Cu3 Sb1 Se4 [Pmm2] / OFR2 / density of electronic states g(E) within roughly 0.4 eV on either side of the Fermi level 0.550 states/eV per atom
V-phase Sc2AlSi2, neutral B in an interstitial position (B_i), calculated in a cell of 30 atoms / r2SCAN+rVV10 / density of electronic states g(E) within roughly 0.4 eV on either side of the Fermi level 0.359 states/eV per atom